PBE gives a (0001)-oriented surface of omega-Ti (film 13.2 angstroms in thickness) an avg. NN distance r_NN of 2.703 Å, a slab thickness d between the centres of the outermost atoms of 11.01 Å and a minimum nearest-neighbour distance of 2.640 Å.

PBE+D3(BJ) gives orthorhombic CdSn3O4 in Amm2, #38 a volume per atom of 17.2 A^3/atom.

LDA predicts that an isolated sheet of Sn3PtS2Se6 has a ΔE_f of -0.35 eV/atom.

PBE gives monoclinic LaYTaNbO8 in C2, #5 a volume per atom of 13.3 A^3/atom.

vdW-DF gives a (11-20)-oriented surface of hexagonal HfZr3N4 in P-6m2, #187 (film 6.3 angstroms in thickness) (remark: doubtful: it includes the strain energy of another functional's geometry) an E_surf of 2.53 J/m².

PBE gives the (100) surface of BaCuCoAs2 in I-4m2 (8.3 Å film) an E_surf of 0.60 J/m².

LDA predicts that NbSiC2 in P63mc (remark: doubtful: it includes the strain energy of another functional's geometry) has a ΔE_f of 0.13 eV/atom.

PBE predicts that MgZnSi2O6 in R3 has a static ε_r of 12.1.

PBE predicts that a (11-20)-oriented surface of beta-Zr2N2S (film 7.1 angstroms in thickness) (remark: doubtful: it includes the strain energy of another functional's geometry) has an E_surf of 1.38 J/m².

HSE06@PBE predicts that a (11-20)-oriented surface of rhombohedral Al2O3 in R3m, #160 (film 9.0 angstroms in thickness) has an IP of 8.05 eV.

rev-vdW-DF2 predicts that trigonal HfMoSe3Te in P3m1, #156 has a cell parameter a of 3.478 Å and a lattice constant c of 13.43 Å.

PBEsol gives a (110)-oriented surface of orthorhombic HfTiSi4 in F222, #22 (film 6.3 angstroms in thickness) a WF of 4.06 eV.

In experiments on PbS (Fm-3m), a = 5.936 Å (galena) and the density is 7.597 g/cm³ (galena, 298 K). PBE gives galena (PbS) in Fm-3m a cell parameter a of 6.006 Å, a mass density of 7.334 g/cc, an avg. NN distance r_NN of 3.003 Å and a mean separation ⟨d⟩ between sulfur and its 6 closest neighbors of 3.003 Å.

PBE gives a neutral missing copper atom in monoclinic Cu2H in C2/m, #12 (36-atom host supercell) a DOS within ~0.4 eV of E_F of 0.173 states/eV per atom.

PBE+D3(BJ) gives monoclinic AgBi2S3Br in P21/m, #11 a hole conductivity effective mass (directional harmonic mean) of 0.578 m_e.

HSE06@PBE predicts that a (100)-oriented surface of orthorhombic HfSnO4 in Cmmm, #65 (film 10.2 angstroms in thickness) has an IP of 8.52 eV.